Ru₄Co₃Au₂ (Fmm2, No. 42) | MACE-MPA-0 (machine-learned potential) (remark: not the ground state) | G_Hill: 95.46 GPa | Young's modulus (Voigt–Reuss–Hill average): 246.5 GPa | ω_max(Γ) of the simulation cell: 215.9 cm^-1 | E_mix (ref. Ru₄Au₅ and Ru₄Co₅, both I4/mmm): 40.06 meV/atom | Poisson's ratio (Voigt–Reuss–Hill average): 0.291 | longitudinal wave velocity of the polycrystalline aggregate: 5.009 km/s
Ge₇S₃SeTe₃ (P1, No. 1), neutral interstitial sulfur, pure-element reservoirs, 70-atom supercell | GGA-PBEsol (remark: doubtful) | ΔE_f: 0.78 eV
AuInSb (F4̄3m, No. 216), neutral missing antimony atom, 48-atom simulation cell | r²SCAN | mean outward relaxation of the nearest neighbours around the defect: 0.145 Å | greatest distance moved by any host atom: 0.347 Å
Pd₆S (P3̄1c, No. 163), neutral palladium-on-sulfur antisite defect, 42-atom simulation cell | r²SCAN | mean outward relaxation of the nearest neighbours around the defect: 0.218 Å | greatest distance moved by any host atom: 0.230 Å
Co3Ni3Cu4 (P3m1) | r²SCAN | length of lattice vector a: 2.481 Å | cell length c: 20.47 Å
YScAsSe (R3m, No. 160), neutral missing selenium atom, 52-atom simulation cell | mBEEF | mean density of states in a window of roughly ±0.4 eV centred on E_F: 0.476 states/eV per atom
InSiS₃ (P3̄1m, No. 162), aluminum replacing silicon, 1 of 6 replaced | rev-vdW-DF2 (remark: doubtful: the cell isn't fully relaxed) | calculated largest eigenvalue gap in the neighborhood of the Fermi level: 0.301 eV | calculated energy of the lowest unoccupied state relative to the highest occupied state: 0.000 eV
Ga₆AlInAs₆Sb₂ (Pm, No. 6) | PET-MAD-S 1.6 (machine-learned potential) | K_0: 59 GPa